Relaxed structures from a DFT study of Zr on Mo's site beside O on S's site in free-standing monolayer 2H-MoS2

They can include metastable forms and reference structures, such as a clean host or a free molecule. Learned potentials proposed many of the starting structures, and made any amorphous part.

A slab (Mo35OS71Zr, charge +2), relaxed in r2SCAN+rVV10:
108
Lattice="19.0338 0 0 -9.5169 16.4837 0 0 0 19" pbc="T T F"
S 0.008 1.953 7.816
S 3.165 1.827 8.023
S 15.856 1.846 8.022
S -1.622 4.631 7.982
S 4.776 4.586 8.04
S 14.262 4.584 8.041
S 1.611 4.653 7.977
S -3.186 7.349 8.031
S 3.181 7.346 8.035
S 0.002 7.369 8.008
S -1.589 10.084 8.039
S 1.585 10.092 8.04
S 0.005 12.825 8.049
S -4.695 15.549 8.045
S 6.346 1.845 8.057
S 9.522 1.841 8.062
S 12.679 1.837 8.054
S 7.932 4.582 8.064
S 11.096 4.589 8.06
S 6.35 7.335 8.058
S 9.519 7.327 8.067
S 12.677 7.326 8.056
S -4.751 10.064 8.053
S 4.756 10.069 8.055
S 7.93 10.07 8.067
S 11.094 10.074 8.068
S -6.306 12.777 8.056
S -3.155 12.817 8.051
S 3.152 12.815 8.051
S 6.303 12.789 8.063
S 9.526 12.836 8.084
S -7.837 15.513 8.061
S 7.844 15.508 8.06
S -1.571 15.568 8.053
S 1.571 15.574 8.052
S 4.712 15.561 8.052
Mo -1.536 2.791 9.493
Mo 1.526 2.829 9.482
Mo -0.01 5.52 9.538
Mo 6.369 0.013 9.61
Mo 9.511 0.002 9.616
Mo 12.668 0.004 9.611
Mo 15.816 0.002 9.596
Zr 0.004 0.128 9.634
Mo 4.72 2.746 9.593
Mo 7.937 2.748 9.618
Mo 14.283 2.749 9.596
Mo 11.106 2.764 9.618
Mo -3.177 5.518 9.579
Mo 3.183 5.505 9.579
Mo 6.341 5.508 9.612
Mo 9.51 5.494 9.623
Mo 12.694 5.495 9.612
Mo -1.58 8.247 9.586
Mo 4.75 8.238 9.61
Mo 7.934 8.239 9.624
Mo 11.104 8.247 9.623
Mo 14.27 8.235 9.608
Mo 1.584 8.261 9.587
Mo -6.329 10.965 9.619
Mo -3.164 10.991 9.609
Mo -0.006 10.989 9.603
Mo 3.168 10.985 9.61
Mo 6.334 10.974 9.622
Mo 9.508 10.995 9.628
Mo -7.859 13.694 9.624
Mo -4.737 13.721 9.613
Mo -1.57 13.734 9.611
Mo 1.579 13.745 9.613
Mo 4.723 13.725 9.615
Mo 7.866 13.704 9.625
Mo -6.264 16.458 9.595
O 0.01 1.981 10.553
S 3.076 1.844 11.097
S 15.942 1.867 11.111
S -1.565 4.574 11.096
S 1.553 4.586 11.094
S 0.001 7.323 11.13
S 3.156 7.324 11.15
S 6.323 1.847 11.16
S 9.522 1.838 11.174
S 12.701 1.839 11.165
S 4.742 4.58 11.151
S 7.922 4.58 11.174
S 11.106 4.587 11.177
S 14.295 4.582 11.151
S -3.162 7.327 11.152
S 6.336 7.329 11.175
S 9.52 7.325 11.181
S 12.692 7.321 11.175
S -4.739 10.057 11.172
S -1.582 10.064 11.159
S 1.577 10.072 11.161
S 4.744 10.062 11.175
S 7.924 10.068 11.184
S 11.101 10.073 11.18
S -6.295 12.777 11.182
S -3.153 12.814 11.171
S 0.004 12.815 11.169
S 3.149 12.812 11.175
S 6.294 12.791 11.18
S 9.526 12.839 11.169
S -7.822 15.53 11.171
S 7.829 15.528 11.169
S -4.704 15.56 11.166
S -1.576 15.567 11.172
S 1.575 15.573 11.175
S 4.72 15.573 11.162

A slab (Mo35OS71Zr, charge +2, net moment 2 μB), relaxed in r2SCAN+rVV10:
108
Lattice="19.0338 0 0 -9.5169 16.4837 0 0 0 19" pbc="T T F"
S 0 1.954 7.819
S 3.168 1.836 8.024
S 15.865 1.836 8.023
S -1.617 4.646 7.975
S 1.616 4.646 7.975
S 4.774 4.584 8.039
S 14.258 4.585 8.039
S -3.185 7.347 8.032
S 3.184 7.347 8.032
S -0.001 7.37 8.007
S -1.587 10.088 8.037
S 1.586 10.087 8.037
S -0.001 12.825 8.047
S -4.702 15.554 8.047
S 4.702 15.554 8.047
S 6.349 1.841 8.054
S 9.516 1.84 8.059
S 12.684 1.841 8.054
S 7.935 4.583 8.061
S 11.098 4.583 8.061
S 6.353 7.328 8.054
S 9.516 7.326 8.065
S 12.68 7.329 8.054
S -4.754 10.066 8.053
S 4.753 10.066 8.053
S 7.935 10.069 8.066
S 11.098 10.069 8.066
S -6.307 12.782 8.06
S -3.155 12.815 8.051
S 3.154 12.815 8.05
S 6.306 12.782 8.059
S 9.517 12.834 8.084
S -7.843 15.512 8.062
S 7.842 15.512 8.062
S -1.572 15.571 8.053
S 1.571 15.571 8.052
Mo -1.533 2.822 9.487
Mo 1.532 2.823 9.487
Mo 0 5.519 9.537
Mo 6.366 0.009 9.61
Mo 9.517 0.004 9.615
Mo 12.666 0.009 9.61
Zr 0 0.124 9.641
Mo 4.733 2.748 9.594
Mo 14.3 2.748 9.594
Mo 7.932 2.753 9.617
Mo 11.101 2.753 9.617
Mo -3.18 5.509 9.578
Mo 3.179 5.509 9.578
Mo 6.341 5.501 9.611
Mo 9.517 5.494 9.622
Mo 12.691 5.501 9.611
Mo 4.757 8.237 9.608
Mo 7.93 8.24 9.622
Mo 11.103 8.24 9.622
Mo 14.276 8.237 9.608
Mo -1.585 8.254 9.585
Mo 1.583 8.253 9.585
Mo -6.333 10.968 9.62
Mo -3.165 10.986 9.608
Mo 0 10.99 9.601
Mo 3.164 10.987 9.608
Mo 6.332 10.967 9.619
Mo 9.516 10.993 9.627
Mo -7.864 13.696 9.626
Mo -4.732 13.724 9.614
Mo -1.575 13.738 9.611
Mo 1.574 13.737 9.611
Mo 4.731 13.724 9.613
Mo 7.863 13.697 9.625
Mo -6.277 16.465 9.597
Mo 6.277 16.466 9.597
O -0.001 1.98 10.551
S 3.08 1.854 11.101
S 15.952 1.854 11.102
S -1.56 4.584 11.097
S 1.559 4.585 11.098
S -3.16 7.325 11.15
S 0 7.323 11.128
S 3.159 7.325 11.15
S 6.327 1.844 11.162
S 9.516 1.838 11.176
S 12.706 1.844 11.162
S 4.741 4.581 11.151
S 7.925 4.582 11.175
S 11.108 4.582 11.175
S 14.292 4.581 11.151
S 6.338 7.323 11.175
S 9.516 7.324 11.181
S 12.695 7.323 11.175
S -4.742 10.058 11.172
S -1.579 10.067 11.159
S 1.579 10.067 11.159
S 4.741 10.058 11.172
S 7.928 10.067 11.181
S 11.105 10.067 11.181
S -6.295 12.782 11.181
S -3.151 12.812 11.172
S 0 12.815 11.169
S 3.151 12.812 11.172
S 6.295 12.782 11.18
S 9.516 12.835 11.17
S -7.825 15.528 11.175
S 7.824 15.528 11.175
S -4.71 15.565 11.167
S -1.575 15.57 11.173
S 1.575 15.569 11.172
S 4.71 15.565 11.166

A slab (Mo35OS71Zr), relaxed in r2SCAN+rVV10:
108
Lattice="19.0338 0 0 -9.5169 16.4837 0 0 0 19" pbc="T T F"
S 0 1.961 7.814
S 3.176 1.838 8.026
S 15.859 1.838 8.026
S -1.614 4.636 7.991
S 1.614 4.636 7.992
S 4.772 4.587 8.048
S 14.262 4.586 8.048
S -3.181 7.344 8.042
S 3.182 7.344 8.042
S 0 7.366 8.017
S -1.585 10.084 8.05
S 1.585 10.084 8.049
S 6.35 1.839 8.062
S 9.517 1.84 8.069
S 12.684 1.839 8.062
S 7.935 4.583 8.069
S 11.099 4.583 8.069
S 6.351 7.329 8.066
S 9.517 7.327 8.074
S 12.683 7.329 8.066
S -4.75 10.065 8.062
S 4.75 10.065 8.062
S 7.933 10.071 8.075
S 11.101 10.072 8.075
S -6.304 12.784 8.069
S -3.152 12.813 8.058
S 0 12.822 8.057
S 3.152 12.813 8.058
S 6.304 12.783 8.068
S 9.517 12.832 8.085
S -7.833 15.508 8.051
S 7.833 15.508 8.051
S -4.7 15.555 8.053
S -1.569 15.569 8.06
S 1.569 15.569 8.059
S 4.701 15.555 8.053
Mo -1.534 2.796 9.495
Mo 1.534 2.796 9.495
Mo 0 5.522 9.547
Mo 6.371 0.003 9.615
Mo 9.517 0.004 9.622
Mo 12.663 0.003 9.615
Zr 0 0.115 9.607
Mo 4.739 2.754 9.599
Mo 7.928 2.754 9.624
Mo 11.106 2.754 9.624
Mo 14.296 2.754 9.6
Mo -3.175 5.51 9.588
Mo 3.175 5.51 9.588
Mo 6.344 5.497 9.619
Mo 9.517 5.497 9.629
Mo 12.69 5.497 9.619
Mo -4.754 8.239 9.617
Mo -1.584 8.249 9.596
Mo 1.585 8.249 9.596
Mo 4.754 8.239 9.616
Mo 7.931 8.241 9.629
Mo 11.104 8.241 9.629
Mo -6.328 10.967 9.626
Mo -3.162 10.985 9.617
Mo 0 10.99 9.611
Mo 3.162 10.985 9.617
Mo 6.328 10.967 9.626
Mo 9.517 10.996 9.631
Mo -7.871 13.706 9.622
Mo -4.725 13.725 9.618
Mo -1.576 13.736 9.619
Mo 1.577 13.735 9.619
Mo 4.725 13.725 9.617
Mo 7.871 13.705 9.622
Mo -6.286 16.475 9.594
Mo 6.287 16.475 9.594
O 0 1.966 10.547
S 3.088 1.853 11.109
S 15.947 1.852 11.109
S -1.559 4.572 11.102
S 1.559 4.572 11.101
S 0 7.32 11.139
S 6.326 1.84 11.166
S 9.517 1.838 11.179
S 12.708 1.84 11.167
S 4.74 4.58 11.158
S 7.925 4.581 11.181
S 11.109 4.581 11.181
S 14.294 4.58 11.158
S -3.159 7.322 11.16
S 3.159 7.322 11.16
S 6.338 7.323 11.179
S 9.517 7.326 11.186
S 12.696 7.323 11.179
S -4.74 10.059 11.18
S -1.579 10.065 11.167
S 1.579 10.065 11.167
S 4.74 10.059 11.179
S 7.928 10.072 11.184
S 11.106 10.072 11.184
S -6.299 12.79 11.177
S -3.151 12.812 11.179
S 0 12.815 11.175
S 3.151 12.812 11.178
S 6.299 12.79 11.177
S 9.517 12.84 11.167
S -7.829 15.537 11.161
S 7.829 15.536 11.161
S -4.715 15.57 11.165
S -1.575 15.568 11.179
S 1.575 15.568 11.179
S 4.715 15.57 11.165

A slab (Mo35OS71Zr, net moment 2 μB), relaxed in r2SCAN+rVV10:
108
Lattice="19.0338 0 0 -9.5169 16.4837 0 0 0 19" pbc="T T F"
S 0.006 1.949 7.817
S 3.165 1.831 8.026
S 15.855 1.845 8.017
S -1.616 4.62 7.99
S 1.607 4.644 7.979
S 4.768 4.586 8.038
S 14.264 4.587 8.044
S -3.181 7.34 8.037
S 3.179 7.343 8.038
S -0.004 7.362 8.015
S -1.587 10.082 8.043
S 1.584 10.085 8.042
S 0.001 12.823 8.049
S -7.847 15.514 8.036
S -4.706 15.55 8.036
S 7.855 15.508 8.024
S 4.725 15.565 8.046
S 6.345 1.84 8.052
S 9.518 1.839 8.059
S 12.686 1.838 8.053
S 7.933 4.581 8.06
S 11.099 4.582 8.06
S 6.347 7.328 8.057
S 9.517 7.326 8.065
S 12.684 7.327 8.059
S -4.753 10.065 8.055
S 4.752 10.069 8.055
S 7.93 10.069 8.064
S 11.1 10.07 8.067
S -6.313 12.787 8.052
S -3.158 12.814 8.053
S 3.159 12.818 8.05
S 6.312 12.792 8.055
S 9.521 12.826 8.079
S -1.572 15.569 8.052
S 1.576 15.57 8.05
Mo -1.544 2.777 9.5
Mo 1.52 2.82 9.489
Mo -0.004 5.515 9.547
Mo 6.361 0.003 9.606
Mo 9.518 0.004 9.612
Mo 12.673 0.003 9.606
Mo 15.83 0.011 9.587
Zr -0.011 0.112 9.606
Mo 7.928 2.75 9.614
Mo 4.735 2.755 9.591
Mo 11.107 2.753 9.615
Mo 14.291 2.755 9.595
Mo -3.172 5.508 9.585
Mo 3.173 5.504 9.582
Mo 6.34 5.496 9.61
Mo 9.516 5.495 9.619
Mo 12.689 5.496 9.612
Mo -4.755 8.238 9.61
Mo -1.587 8.247 9.591
Mo 1.582 8.25 9.59
Mo 4.753 8.24 9.609
Mo 7.928 8.24 9.62
Mo 11.104 8.239 9.621
Mo -6.331 10.972 9.618
Mo -3.165 10.985 9.61
Mo -0.001 10.991 9.604
Mo 3.164 10.988 9.608
Mo 6.333 10.974 9.617
Mo 9.513 10.988 9.622
Mo -7.872 13.691 9.619
Mo -4.738 13.727 9.61
Mo -1.578 13.736 9.61
Mo 1.58 13.738 9.609
Mo 4.737 13.73 9.609
Mo 7.875 13.707 9.615
Mo -6.272 16.458 9.589
O 0.018 1.97 10.572
S 3.083 1.842 11.094
S 15.939 1.857 11.114
S -1.561 4.561 11.106
S 1.554 4.577 11.108
S -0.002 7.319 11.135
S 6.322 1.841 11.157
S 9.517 1.836 11.17
S 12.707 1.838 11.161
S 4.739 4.578 11.153
S 7.924 4.579 11.17
S 11.107 4.58 11.173
S 14.292 4.58 11.153
S -3.161 7.321 11.156
S 3.159 7.321 11.152
S 6.336 7.323 11.17
S 9.516 7.324 11.176
S 12.695 7.322 11.172
S -4.743 10.061 11.172
S -1.58 10.067 11.16
S 1.579 10.069 11.16
S 4.743 10.064 11.169
S 7.925 10.069 11.178
S 11.104 10.07 11.176
S -6.305 12.792 11.18
S -3.157 12.814 11.168
S 0.001 12.818 11.166
S 3.158 12.818 11.168
S 6.306 12.798 11.174
S 9.518 12.833 11.16
S -7.842 15.542 11.181
S 7.849 15.536 11.183
S -4.718 15.563 11.167
S -1.577 15.569 11.167
S 1.581 15.57 11.169
S 4.739 15.579 11.154

A slab (Mo35OS71Zr, charge +1, net moment 1 μB), relaxed in r2SCAN+rVV10:
108
Lattice="19.0338 0 0 -9.5169 16.4837 0 0 0 19" pbc="T T F"
S 0.001 1.962 7.819
S 3.167 1.84 8.027
S 15.867 1.84 8.026
S -1.616 4.647 7.978
S 1.616 4.648 7.978
S 4.774 4.584 8.043
S 14.26 4.584 8.043
S -3.183 7.346 8.035
S 3.183 7.346 8.036
S 0 7.368 8.011
S -1.587 10.086 8.042
S 1.587 10.086 8.042
S 0 12.824 8.05
S -4.702 15.553 8.046
S 4.702 15.554 8.047
S 6.349 1.842 8.055
S 9.517 1.84 8.062
S 12.684 1.841 8.055
S 7.934 4.583 8.062
S 11.099 4.583 8.062
S 6.352 7.329 8.058
S 9.517 7.325 8.066
S 12.681 7.329 8.058
S -4.752 10.065 8.055
S 4.752 10.065 8.055
S 7.932 10.069 8.068
S 11.101 10.069 8.068
S -6.311 12.785 8.066
S -3.154 12.815 8.052
S 3.153 12.815 8.052
S 6.311 12.786 8.066
S 9.517 12.826 8.082
S -7.839 15.516 8.054
S 7.84 15.516 8.054
S -1.572 15.572 8.055
S 1.572 15.572 8.055
Mo -1.536 2.825 9.491
Mo 1.536 2.826 9.491
Mo 0 5.52 9.541
Mo 6.366 0.009 9.611
Mo 9.517 0.006 9.617
Mo 12.668 0.009 9.611
Zr 0.001 0.12 9.628
Mo 4.736 2.751 9.596
Mo 7.929 2.753 9.618
Mo 11.105 2.753 9.618
Mo 14.297 2.75 9.596
Mo -3.177 5.509 9.582
Mo 3.176 5.509 9.582
Mo 6.344 5.499 9.613
Mo 9.517 5.496 9.623
Mo 12.69 5.499 9.613
Mo -4.756 8.238 9.61
Mo 4.756 8.238 9.61
Mo 7.931 8.239 9.623
Mo 11.103 8.239 9.623
Mo -1.586 8.251 9.589
Mo 1.586 8.251 9.589
Mo -6.33 10.966 9.62
Mo -3.165 10.986 9.61
Mo 0 10.991 9.604
Mo 3.164 10.986 9.61
Mo 6.33 10.966 9.62
Mo 9.517 10.991 9.627
Mo -7.878 13.702 9.623
Mo -4.729 13.726 9.614
Mo -1.576 13.737 9.612
Mo 1.576 13.737 9.612
Mo 4.729 13.726 9.614
Mo 7.878 13.703 9.623
Mo -6.279 16.462 9.595
Mo 6.281 16.463 9.595
O 0 1.972 10.549
S 3.078 1.855 11.103
S 15.955 1.856 11.103
S -1.56 4.585 11.104
S 1.559 4.586 11.105
S 0 7.322 11.132
S 6.327 1.843 11.164
S 9.517 1.838 11.176
S 12.706 1.843 11.164
S 4.742 4.58 11.153
S 7.925 4.582 11.176
S 11.109 4.582 11.176
S 14.292 4.58 11.153
S -3.16 7.325 11.154
S 3.16 7.325 11.154
S 6.339 7.324 11.175
S 9.517 7.324 11.181
S 12.695 7.324 11.174
S -4.741 10.058 11.174
S -1.58 10.067 11.161
S 1.58 10.068 11.161
S 4.741 10.059 11.174
S 7.926 10.068 11.181
S 11.107 10.068 11.18
S -6.302 12.787 11.174
S -3.151 12.813 11.173
S 0 12.815 11.17
S 3.151 12.813 11.173
S 6.302 12.788 11.174
S 9.517 12.828 11.17
S -7.826 15.534 11.173
S 7.827 15.535 11.173
S -4.712 15.565 11.167
S -1.576 15.571 11.172
S 1.576 15.57 11.172
S 4.712 15.566 11.166

A slab (Mo35OS71Zr, charge +1, net moment 3 μB), relaxed in r2SCAN+rVV10:
108
Lattice="19.0338 0 0 -9.5169 16.4837 0 0 0 19" pbc="T T F"
S 0 1.949 7.814
S 3.169 1.834 8.019
S 6.348 1.841 8.048
S 12.685 1.841 8.049
S 15.864 1.834 8.02
S -1.614 4.643 7.968
S 1.614 4.644 7.967
S 4.773 4.586 8.033
S 14.261 4.586 8.035
S -3.184 7.344 8.031
S 3.184 7.345 8.03
S -0.001 7.367 8.007
S -1.587 10.087 8.037
S 1.587 10.087 8.037
S -6.315 12.788 8.05
S -3.16 12.816 8.049
S 0 12.825 8.045
S 3.16 12.817 8.049
S 6.315 12.788 8.05
S -7.851 15.514 8.033
S 7.85 15.514 8.033
S -4.71 15.553 8.035
S -1.574 15.571 8.049
S 1.574 15.571 8.05
S 4.709 15.554 8.036
S 9.517 1.839 8.055
S 7.935 4.582 8.058
S 11.099 4.582 8.058
S 6.351 7.328 8.053
S 9.517 7.324 8.063
S 12.683 7.327 8.054
S -4.756 10.068 8.052
S 4.755 10.068 8.052
S 7.933 10.067 8.064
S 11.1 10.066 8.064
S 9.517 12.823 8.078
Mo -1.531 2.824 9.484
Mo 1.53 2.824 9.483
Mo 0 5.515 9.535
Mo 6.359 0.006 9.604
Mo 9.517 0.006 9.611
Mo 12.673 0.006 9.605
Zr 0 0.109 9.617
Mo 4.737 2.753 9.587
Mo 7.929 2.751 9.612
Mo 11.104 2.751 9.613
Mo 14.296 2.753 9.589
Mo -3.175 5.505 9.576
Mo 3.175 5.505 9.575
Mo 6.342 5.497 9.607
Mo 9.517 5.494 9.618
Mo 12.692 5.497 9.608
Mo -4.757 8.239 9.606
Mo 4.757 8.239 9.605
Mo 7.928 8.237 9.619
Mo 11.105 8.237 9.62
Mo -1.586 8.251 9.584
Mo 1.586 8.251 9.583
Mo -6.335 10.973 9.617
Mo -3.166 10.986 9.606
Mo 0 10.992 9.599
Mo 3.165 10.986 9.606
Mo 6.335 10.973 9.617
Mo 9.517 10.985 9.623
Mo -7.873 13.693 9.618
Mo -4.742 13.729 9.608
Mo -1.579 13.738 9.607
Mo 1.578 13.738 9.607
Mo 4.741 13.729 9.608
Mo 7.872 13.693 9.618
Mo -6.278 16.463 9.586
Mo 6.278 16.464 9.588
O 0 1.973 10.56
S 3.083 1.849 11.092
S 15.951 1.849 11.093
S -1.556 4.578 11.102
S 1.556 4.578 11.101
S 4.739 4.579 11.148
S 14.294 4.579 11.149
S -3.16 7.322 11.147
S 0 7.32 11.125
S 3.16 7.322 11.147
S 6.324 1.843 11.157
S 9.516 1.837 11.17
S 12.709 1.842 11.158
S 7.924 4.58 11.17
S 11.109 4.58 11.171
S 6.336 7.321 11.17
S 9.517 7.322 11.177
S 12.697 7.321 11.171
S -4.745 10.062 11.169
S -1.58 10.067 11.156
S 1.58 10.067 11.156
S 4.744 10.061 11.168
S 7.927 10.066 11.178
S 11.106 10.066 11.178
S -6.306 12.793 11.18
S -3.158 12.815 11.166
S 0 12.817 11.164
S 3.157 12.815 11.166
S 6.306 12.793 11.18
S 9.517 12.829 11.163
S -7.84 15.538 11.186
S 7.84 15.538 11.186
S -4.722 15.567 11.163
S -1.579 15.571 11.166
S 1.578 15.571 11.166
S 4.721 15.567 11.164

A slab (Mo35OS71Zr, charge +1, net moment 3 μB), relaxed in HSE06:
108
Lattice="18.902 0 0 -9.451 16.3696 0 0 0 19" pbc="T T F"
S 0 1.945 7.824
S 3.148 1.82 8.026
S 6.305 1.828 8.047
S 12.597 1.828 8.047
S 15.754 1.82 8.026
S -1.603 4.615 7.967
S 1.603 4.615 7.966
S 4.74 4.555 8.032
S 14.162 4.555 8.032
S -3.162 7.294 8.03
S 0 7.318 8.007
S 3.162 7.294 8.03
S -4.722 9.998 8.05
S -1.576 10.017 8.036
S 1.576 10.017 8.035
S 4.723 9.998 8.05
S -6.268 12.699 8.046
S -3.137 12.727 8.048
S 0 12.737 8.044
S 3.137 12.727 8.048
S 6.269 12.699 8.046
S -7.792 15.406 8.038
S -4.673 15.444 8.033
S 4.673 15.444 8.033
S 7.792 15.406 8.038
S -1.562 15.464 8.048
S 1.562 15.464 8.048
S 9.451 1.827 8.053
S 7.88 4.551 8.055
S 11.022 4.551 8.055
S 6.307 7.277 8.051
S 9.451 7.274 8.06
S 12.595 7.277 8.051
S 7.878 9.996 8.061
S 11.024 9.996 8.061
S 9.451 12.734 8.081
Mo -1.523 2.817 9.481
Mo 1.523 2.817 9.48
Mo 0 5.481 9.529
Mo 6.317 0.005 9.595
Mo 9.451 0.008 9.6
Mo 12.585 0.005 9.595
Zr 0 0.107 9.622
Mo 4.709 2.738 9.579
Mo 7.875 2.732 9.602
Mo 11.027 2.732 9.602
Mo 14.193 2.738 9.58
Mo -3.153 5.467 9.568
Mo 3.153 5.468 9.567
Mo 6.298 5.459 9.597
Mo 9.451 5.457 9.607
Mo 12.604 5.459 9.597
Mo -4.725 8.182 9.596
Mo -1.576 8.194 9.575
Mo 1.576 8.194 9.575
Mo 4.725 8.182 9.595
Mo 7.874 8.18 9.608
Mo 11.028 8.18 9.608
Mo -6.29 10.897 9.606
Mo -3.144 10.909 9.596
Mo 0 10.916 9.59
Mo 3.144 10.909 9.596
Mo 6.29 10.897 9.606
Mo 9.451 10.905 9.613
Mo -7.809 13.59 9.611
Mo -4.707 13.634 9.599
Mo -1.567 13.643 9.597
Mo 1.567 13.643 9.597
Mo 4.707 13.633 9.599
Mo 7.809 13.591 9.611
Mo -6.222 16.345 9.583
Mo 6.222 16.345 9.583
O 0 1.963 10.549
S 3.068 1.835 11.076
S 6.283 1.831 11.14
S 12.619 1.831 11.14
S 15.834 1.835 11.076
S 4.709 4.55 11.132
S 14.193 4.55 11.133
S -1.547 4.554 11.091
S 1.548 4.554 11.091
S -3.14 7.272 11.13
S 0 7.273 11.11
S 3.14 7.272 11.13
S -1.569 9.998 11.138
S 1.569 9.998 11.138
S 4.712 9.991 11.15
S -3.134 12.725 11.148
S 0 12.729 11.146
S 3.134 12.725 11.148
S 9.451 12.737 11.143
S -1.566 15.464 11.148
S 1.566 15.464 11.148
S 9.451 1.825 11.152
S 7.871 4.549 11.151
S 11.031 4.549 11.151
S 6.294 7.271 11.152
S 9.451 7.271 11.157
S 12.608 7.271 11.152
S -4.711 9.991 11.15
S 7.872 9.994 11.159
S 11.03 9.994 11.159
S -6.258 12.701 11.166
S 6.258 12.701 11.166
S -7.774 15.423 11.176
S 7.775 15.423 11.176
S -4.682 15.456 11.151
S 4.682 15.456 11.151

A slab (Mo35OS71Zr, charge +1, net moment 1 μB), relaxed in HSE06:
108
Lattice="18.902 0 0 -9.451 16.3696 0 0 0 19" pbc="T T F"
S 0.001 1.954 7.829
S 3.145 1.825 8.033
S 15.757 1.825 8.031
S -1.604 4.618 7.973
S 1.605 4.619 7.974
S 4.742 4.553 8.041
S 14.161 4.553 8.039
S -3.162 7.295 8.033
S 0 7.319 8.011
S 3.163 7.295 8.034
S -1.576 10.016 8.04
S 1.576 10.016 8.04
S 0 12.735 8.049
S -4.668 15.444 8.045
S 4.668 15.444 8.044
S 6.306 1.828 8.054
S 9.451 1.827 8.06
S 12.596 1.828 8.052
S 7.88 4.551 8.06
S 11.021 4.551 8.06
S 6.308 7.277 8.057
S 9.451 7.273 8.064
S 12.594 7.277 8.056
S -4.72 9.996 8.053
S 4.72 9.995 8.054
S 7.878 9.997 8.067
S 11.024 9.997 8.067
S -6.266 12.696 8.062
S -3.133 12.726 8.052
S 3.133 12.726 8.052
S 6.266 12.696 8.062
S 9.451 12.736 8.085
S -7.785 15.407 8.058
S 7.785 15.407 8.058
S -1.561 15.464 8.054
S 1.56 15.463 8.053
Mo -1.529 2.821 9.486
Mo 1.529 2.822 9.487
Mo 0 5.483 9.533
Mo 6.322 0.007 9.603
Mo 9.451 0.006 9.607
Mo 12.58 0.007 9.601
Zr 0 0.121 9.638
Mo 4.709 2.735 9.588
Mo 7.874 2.734 9.609
Mo 11.028 2.734 9.607
Mo 14.194 2.735 9.586
Mo -3.154 5.471 9.572
Mo 3.154 5.471 9.573
Mo 6.3 5.46 9.604
Mo 9.451 5.457 9.612
Mo 12.602 5.459 9.602
Mo -4.724 8.181 9.6
Mo -1.576 8.194 9.579
Mo 1.576 8.194 9.579
Mo 4.724 8.181 9.601
Mo 7.876 8.181 9.613
Mo 11.026 8.18 9.613
Mo -6.287 10.89 9.612
Mo -3.143 10.909 9.601
Mo 0 10.915 9.594
Mo 3.143 10.909 9.601
Mo 6.287 10.89 9.612
Mo 9.451 10.91 9.619
Mo -7.817 13.597 9.619
Mo -4.697 13.631 9.607
Mo -1.566 13.641 9.603
Mo 1.566 13.641 9.603
Mo 4.697 13.63 9.606
Mo 7.817 13.597 9.618
Mo -6.227 16.344 9.592
Mo 6.227 16.343 9.59
O 0 1.965 10.541
S 3.063 1.843 11.087
S 6.285 1.831 11.148
S 12.618 1.83 11.147
S 15.839 1.843 11.085
S 4.71 4.55 11.138
S 14.192 4.549 11.136
S -1.549 4.561 11.093
S 1.549 4.561 11.095
S -3.14 7.274 11.135
S 0 7.274 11.114
S 3.14 7.274 11.136
S -1.569 9.997 11.143
S 1.569 9.997 11.143
S 9.452 1.826 11.157
S 7.872 4.55 11.158
S 11.031 4.55 11.157
S 6.295 7.272 11.157
S 9.451 7.271 11.163
S 12.607 7.271 11.156
S -4.709 9.988 11.156
S 4.709 9.988 11.156
S 7.872 9.995 11.164
S 11.03 9.994 11.164
S -6.254 12.694 11.163
S -3.129 12.722 11.156
S 0 12.727 11.152
S 3.129 12.723 11.155
S 6.254 12.695 11.163
S 9.451 12.735 11.155
S -7.763 15.417 11.171
S 7.762 15.418 11.17
S -4.675 15.455 11.156
S -1.564 15.462 11.155
S 1.565 15.462 11.155
S 4.675 15.455 11.154
